## hexagonal Pd2Si [P-62m], gold interstitial migration
r2SCAN results
Bader charge of Au (in the lowest state): -0.50 e
magnetic moment of Au (in the lowest state): 0 μB
relaxation volume (in the lowest state): 21.1 Å³
shortest Au-Si distance (in the lowest state): 2.51 Å
shortest Au-Pd distance (in the lowest state): 2.63 Å

## tetragonal Al3Ru2 [I4/mmm], Au_Al defect, most stable of the symmetry-inequivalent sites
r2SCAN results
Bader charge of Au: -1.65 e
magnetic moment of Au: 0 μB
relaxation volume: 4.2 Å³
shortest Au-Al distance: 2.56 Å
shortest Au-Ru distance: 2.72 Å

## TiSi2 [Cmcm], interstitial Au
r2SCAN results
Bader charge of Au: -2.72 e
magnetic moment of Au: 0 μB
relaxation volume: 30.4 Å³
shortest Au-Si distance: 2.29 Å
shortest Au-Ti distance: 2.78 Å

## substitutional Au on the W site in amorphous Ta40W35Si25, mean of the per-site values
r2SCAN results
remark: a learned potential made the glass
Bader charge of Au: -1.31 e
Bader volume of Au: 20.1 Å³
magnetic moment of Au: 0 μB
distance from Au to its nearest atom: 2.47 Å

## cubic AlIr [Pm-3m], vacancy-assisted gold migration, substitutional on the Al site, paired with V_Al
r2SCAN results
Bader charge of Au (in the lowest state): -0.36 e
magnetic moment of Au (in the lowest state): 0 μB
relaxation volume (in the lowest state): -1.0 Å³
shortest Au-Ir distance (in the lowest state): 2.69 Å
shortest Au-Al distance (in the lowest state): 2.94 Å

## trigonal CTa2 [P-3m1], Au_i defect
r2SCAN results
Bader charge of Au: -1.74 e
magnetic moment of Au: 0 μB
relaxation volume: 22.6 Å³
shortest Au-Ta distance: 2.37 Å